HSE06 hybrid DFT run on cadmium hydroxide chloride in P63mc finished: calculated energy band gap = 4.06 eV
r2SCAN+rVV10 run on C10H12Br2CuN4O2 in P-1 finished: calculated energy band gap = 1.19 eV
HSE06 hybrid DFT run on In2CuLiTe4 in I-4 finished: calculated energy band gap = 1.58 eV
r2SCAN meta-GGA run on MnCa2Si2 in C2/m finished: calculated energy band gap = 0.00 eV
r2SCAN meta-GGA run on SnIn2Au4Sb in Fmmm finished: calculated energy band gap = 0.00 eV
HSE06 hybrid DFT run on UBa2O4 in Pbam finished: calculated energy band gap = 1.71 eV
HSE06 hybrid DFT run on Zn3AsI2Cl in Pm finished: calculated energy band gap = 2.10 eV
r2SCAN+U run on SrFeCmRuO6 in Pc finished: calculated energy band gap = 0.31 eV
HSE06 hybrid DFT run on Sn2MnO6 in P42/mnm finished: calculated energy band gap = 2.44 eV
HSE06 hybrid DFT run on C12H12N6O4 in P-1 finished: calculated energy band gap = 4.01 eV
r2SCAN meta-GGA run on ZnAu2Y in R-3m finished: calculated energy band gap = 0.00 eV
HSE06 hybrid DFT run on PaY2Cs2S6 in C2/m finished: calculated energy band gap = 1.96 eV